DFT results

compound; symmetry; method; net spin moment [μB/atom]
Bi₂PbPo₂Te₂; No. 166; optB86b-vdW; 0.0
Rh₆YGe₄; No. 187; r2SCAN meta-GGA; 0.0
Mg₃CaTe₄; No. 166; r²SCAN+rVV10; 0.0
SbCl3; R3c; PBE+D3; 0.0
ZrHg3SiTe; P4/nmm; r2SCAN meta-GGA; 0.0
MgIr2Sn; Fm-3m; r2SCAN meta-GGA; 0.0
LiN₂H₃O₃; No. 1; vdW-DF3-opt2; 0.0
Rh₂Fe₃Ge; No. 164; r²SCAN+rVV10; 1.7
AuCl; No. 67; vdW-DF-cx; 0.0
Ti₂NaO₂N; No. 164; r2SCAN meta-GGA; 0.0
VNbO₅; No. 11; r²SCAN+rVV10; 0.0
WTeO₆; No. 148; HSE06 hybrid DFT; 0.0
Ni2Be2Al; I4/mmm; r2SCAN meta-GGA; 0.0
AlLiCs₂F₆; No. 166; r2SCAN meta-GGA; 0.0
IrSrN; No. 131; r2SCAN meta-GGA; 0.0
Na₂O₂; No. 64; r²SCAN+rVV10; 0.0